compound & space group & case & functional & remark & result \\
\hline
a free-standing (101) film of 8 cation layers cut from polar orthorhombic (Pca21) ZrO2 & - & polar axis c, with 1 × (3 O replaced by 2 N) on each face per 37 Å² cell, faces named by its polarization as cut & r²SCAN+rVV10 & not checked against measurements; the film left that phase as it relaxed, and what it became depends on the search; the bare film is only metastable & oxygen-to-nitrogen exchange reaction energy of the bare film with NH$_3$, evolving H$_2$O, per 3 O replaced by 2 N (negative when favoured) 4.083 eV \\
adsorbate-free Rh(111) surface & - & ordered monolayer of the alcohol C12H26O (R-OH → RO* + ½ H2, R = dodecyl), areal density 4.6 nm⁻², 2-molecule supercell & BEEF-vdW on rev-vdW-DF2 geometries & not checked against measurements & monolayer formation energy per molecule from the uncoated substrate and the vapor (negative values favorable) -0.64 eV; work function of the bare surface 5.36 eV \\
aqueous reaction Zr(OH)$_3$-OSi(OH)$_3$ + HCl (Zr–O cleavage, Zr silicate cluster model) & - & 3 extra explicit H2O, [preassociated etchant] = 1 M, via initial coordination of the entering group to the metal & PBE0-D3(BJ)/SMD//B3LYP-D4 & this method missed its lab check; includes the metal's uptake of water; the metal may hold too few waters; forms with a further bridge, which can be much lower, were left out & ΔG(TS2, 2 H transfers) vs. separated reactants at 25 °C -26.0 kJ/mol \\
monoclinic hafnium dioxide & P2$_1$/c, #14 & $\mathrm{Ti_{Hf}}$-$\mathrm{Li_{i}}$ pair, charge +1, atom: Ti with 7 O at 1.91 to 2.49 Å and 1 Li at 2.37 Å, part of the defect & DFT-r2SCAN & - & net Bader charge on Ti in the ground state 2.29 e \\
MgZnO2 (Pmc21) with Hf on 6.25% of the Mg sites (1.3×10²¹ cm⁻³) & - & ordered alloy, periodic array of neutral dopants, at the undoped r2SCAN lattice, no spin-orbit coupling & HSE06 on r²SCAN geometries & this method missed its lab check & calculated change in E$_g$ on adding as many electrons to the undoped host in jellium -0.300 eV; increase in the absorption threshold energy on adding the same number of electrons to the undoped host in jellium 1.419 eV; optical effective mass of the undoped host with the same number of electrons added in a jellium background 0.548 m_e; unscreened plasma energy ħω_p of the undoped host at the same electron density in jellium 2.58 eV \\
adsorbate-free Ru(0001) surface & - & ordered monolayer of the sulfonic acid C10H5F17O3S (R-SO3H → RSO3* + ½ H2, R = 1H,1H,2H,2H-perfluorodecyl), areal density 3.17 nm⁻², 2-molecule supercell & rev-vdW-DF2 & this kind of calculation missed its lab check; such changes were mostly too negative & change in work function after coating (Δφ) -0.83 eV \\
AlN(10-10), with one NH2 on each top Al and one H on each top N & - & reaction N-AlMe2* + H → N-AlMe(CH2)* + H2 (hydrogen abstraction by a radical; following N-H* + AlMe3 → N-AlMe2* + CH4; the grafted Al is bonded to one N and one NH2 of the surface), 0.93 nm² cell & transition-state theory on r²SCAN+rVV10 & not checked against measurements & log10(k/s⁻¹) from the adsorbed state at 300 °C 11.5; log10(k/s⁻¹) from the adsorbed state at 400 °C 11.8 \\
gaseous Co(acac)(CO) & - & name: (acetylacetonato)(carbonyl)cobalt & ωB97M-V//ωB97X-D3(BJ) & not checked against measurements & ionization energy without geometry relaxation 7.61 eV; ionization energy (adiabatic) 6.95 eV \\
zinc-blende SiGe & F-43m & Ni on Si's site, an ordered alloy, charge -2, spin 1, about C3v symmetry, nucleus: Ge with 4 Si at 2.40 to 2.41 Å, 6.05 Å from the atom with the most spin, mean of 6 alike & DFT-HSE06 & the isotropic part lacks core polarization & ⁷³Ge A-tensor principal component with the smallest absolute value -4.14 MHz; germanium-73 hyperfine tensor eigenvalue with the middle absolute value -4.23 MHz; principal ⁷³Ge HFCC of greatest magnitude -5.59 MHz \\
hydroxylated α-Al$_2$O$_3$(0001) surface with 15.3 bridging OH groups per nm² & - & Al atom (in AlBr; bonded to Br, and to 3 O of the surface) of the adsorbed product of the step O-H* + O-AlBr2* → (O)2AlBr* + HBr (earlier: AlBr3 monomer binds at O-H and loses Br as HBr), 0.73 nm⁻² coverage & HSE06 ΔSCF on r²SCAN+rVV10 geometries & its lab check passed, but had no case like this; its calibration, in a metal, may not carry over; the product may have lower forms & Al 2p3/2 core-level binding energy (CLBE, from the surface's pre-adsorption vacuum level, aligned to one measured peak) 77.82 eV \\
amorphous InGaZnO_x (In/Ga/Zn molar ratio 2/3/1) & - & O atom (bonded to 3 Ga; 3.32 Å from the defect) at an O vacancy holding one H (charge -1; as H on metal; the missing O was bonded to 1 In, 2 Ga and 1 Zn; nearest metals Zn at 1.6 Å, Ga at 2.0 Å, Ga at 2.1 Å, In at 2.5 Å and Ga at 2.9 Å) & LAK on r²SCAN geometries & such values missed their lab check; a learned potential made the glass; it may ionize in a larger cell; metals trap two of the electrons, and in HSE06 such forms are almost never as stable as charge +1 & ¹⁷O quadrupole coupling C_Q (eQV_zz/h) 4.93 MHz \\
heavily copper-doped ZnSe (F-43m, 1.4×10²¹ dopant atoms/cm³ on 6.25% of the zinc sites) & - & neutral dopants in a periodic supercell, undoped r2SCAN lattice parameters, without SOC & DFT-r2SCAN & not checked against measurements & mean energy of the Cu d level in the valence band (above the valence band edge) -0.37 eV; bottom of the Cu d level in the valence band (above the valence band edge) -0.59 eV; top of the Cu d level in the valence band (above the valence band edge) -0.050 eV; filling of the Cu d level in the valence band 89 %; share on Cu of the Cu d level in the valence band 45 % \\
rock-salt-structured MgO with 4 Sc-for-Mg substitutions and 2 Mg vacancies among 16 formula units & - & lowest-energy ordering found, zero-stress cell, space group C2/m, pseudocubic lattice parameters a ≤ b ≤ c, single domain at 0 K under fixed strain & r²SCAN+rVV10 with PBEsol's Born charges and ε∞ & this method missed its lab check; r2SCAN+rVV10 misses the rise in permittivity seen in real (Be,Mg)O films & average static dielectric constant 13.0; static κ along the a axis 13.0; static dielectric tensor component ε$_{bb}$ 13.0; total (ionic + electronic) dielectric constant in the c direction 13.0 \\
interstitial O near the interface of SiO2 on the polar faces of 4H-SiC & - & 7.2 Å into the 4H-SiC from interface 1, the Si face, (0001), of 4H-SiC against SiO2, bonded to 1 C + 2 Si at charge +2, bonded to 4 Si at charge -2 & HISS & one site in one model; one charge is only metastable; the same calculation in HSE06 missed its lab check & (0/-1) charge transition level above the VBM of 4H-SiC 4.65 eV \\
amorphous In-Ga-Zn oxide (In:Ga:Zn = 4:1:1) & - & O atom (bonded to 3 In; 2.99 Å from the defect) at an O vacancy holding one H (charge +1; as H on metal; the missing O was bonded to 3 In; nearest metals In at 2.1 Å, In at 2.3 Å, In at 2.5 Å, In at 3.1 Å and In at 3.2 Å) & DFT-r2SCAN & not checked against measurements; a learned potential made the glass; without the cell's charged background, about 0.2 eV higher per unit of positive charge; with the core hole its sign may differ & initial-state O 1s core-level shift (CLS) from the mean O binding energy in the defect-free film -0.25 eV; change in the atom's initial-state O 1s binding energy on introducing the defect 0.11 eV \\
amorphous gallium zinc oxide with an atomic Ga:Zn ratio of 2:1 & - & Zn atom (bonded to 4 O; 3.02 Å from the defect) at an O vacancy holding two H (charge 0; as two H on metals; the missing O was bonded to 2 Ga and 2 Zn; nearest metals Zn at 1.7 Å, Ga at 2.0 Å, Ga at 2.2 Å, Zn at 2.4 Å and Zn at 3.5 Å) & LAK on r²SCAN geometries & such values missed their lab check; a learned potential made the glass & ⁶⁷Zn C_Q 32.1 MHz \\
zirconium diffusing through bulk copper & - & - & RPBE & the same calculation in r2SCAN missed its lab check & energy of substitutional Zr relative to the lowest-energy Zr configuration there 0.00 eV; energy of the Zr–vacancy pair on the Cu lattice sites above the Zr ground-state configuration there 0.81 eV \\
Sb-substituted ZnTe (F-43m, 3.12% Sb occupancy on the Te site, 5.6×10²⁰ cm⁻³) & - & regular array of uncharged dopant atoms, r2SCAN+rVV10-optimized cell of the undoped host, spin-orbit effects omitted & DFT-r2SCAN & not checked against measurements & E$_{VBM}$ − E$_F$ (pristine host, rigid bands, equal hole concentration) 0.160 eV; rigid-band DOS at E$_F$ of the host at the same p-type carrier concentration 5.3e+21 per eV per cm³ \\
a shorted capacitor of polar (Pca21) Hf0.5Zr0.5O2 (001) between Mo(110) electrodes & - & 8 cation planes thick, ordered alloy, bcc Mo strained to fit the film, abrupt single-domain model, polarization counted from cubic fluorite, with W in place of all the outermost cations and 1 O added for each outermost cation at its top interface, at the bottom electrode & PBEsol on r²SCAN+rVV10 geometries & the same calculation in r2SCAN+rVV10 missed its lab check; includes any change in the interface's bonding & change in electron Schottky barrier height on polarization reversal (P away from minus toward the electrode) 0.14 eV \\
low quartz (silicon(IV) oxide) & - & $\mathrm{Ge_{Si}}$-$\mathrm{H_{i}}$ pair, total spin moment of 0 μB in the +1 charge state and 1 μB in the 0 charge state & DFT-HSE06 & it has rearranged away from the named sites; one charge is never the lowest (negative U) & charge-state transition level (+1/0) referenced to the VBM 4.98 eV; charge-state transition level (+1/0) under the CBM 2.85 eV \\
diamond cubic elemental silicon & - & $\mathrm{Au_{Si}}$-$\mathrm{Ge_{Si}}$ pair, spin magnetic moments of 3 and 2 μB in charge states 0 and -1, respectively, metastable in charge state -1 & HSE06 + one-dimensional multiphonon theory & the spin is unsure; the pair isn't bound at some charges; from an extrapolated curve; other routes probably dominate; such values missed their lab check badly, and real capture can be far faster & electron capture cross section by direct multiphonon emission at 300 K for the defect in charge state 0 2e-18 cm²; electron capture cross section by direct multiphonon emission at 150 K for the defect in charge state 0 2.6e-19 cm²; electron capture cross section by direct multiphonon emission at 450 K for the defect in charge state 0 4.5e-18 cm²; C$_n$ (300 K, direct multiphonon capture, defect charge q = 0 before capture) 4.1e-11 cm³/s; E$_a$ of the electron capture cross section around 300 K, defect initially in charge state 0 0.06 eV; direct nonradiative multiphonon hole capture cross section at T = 300 K, initial charge state -1 8.4e-22 cm² \\
hafnium zirconate & Pc, #7 & $\mathrm{Si_{Hf}}$ center, polar orthorhombic polymorph, Hf/Zr ordered in alternate (001) layers, net charge -1, local symmetry C1 & DFT-r2SCAN & - & average distance between the defect Si atom and 3 neighboring O atoms 1.688 Å; total spin magnetic moment 1 μ_B \\
Si$_3$H$_8$(a) → SiH$_3$SiH$_2$SiH$_2$(a) + H(a) on Si-terminated CoSi$_2$(111) predosed to a coverage of 9.0 Cl atoms/nm² & - & simulation cell of 1.12 nm² in the surface plane & harmonic transition-state theory on rev-vdW-DF2 & this method missed its lab check on clean surfaces' barriers; the surface itself rearranges; the layer rearranges into a higher form than its reference, and a lower one may exist; may include a further rebuilding of the surface; a lower path may have been missed & log10 of the rate constant of the forward reaction in s⁻¹ at 200 °C -8.9; log10 of the rate constant of the forward reaction in s⁻¹ at 300 °C -5.3; log10 of the rate constant of the forward reaction in s⁻¹ at 400 °C -2.7; log10 of the site-normalized backward rate constant in s⁻¹ at unit coverages, 300 °C 1.0; log₁₀ of the reaction probability per gas-surface collision at 300 °C, without blocking by the layer -18.6 \\
adsorbate-free Ir(111) surface & - & ordered monolayer of the phosphonic acid C11H25O4P (R-PO(OH)2 → RPO3H* + ½ H2, R = 11-hydroxyundecyl), areal density 5.24 nm⁻², 1-molecule supercell & rev-vdW-DF2 & not checked against measurements; a thicker slab probably binds a little more strongly & monolayer formation energy per molecule from the uncoated substrate and the vapor (negative values favorable) -2.09 eV; reaction energy per unit area relative to the uncoated surface and gas-phase molecules (negative = favorable) -10.9 eV/nm² \\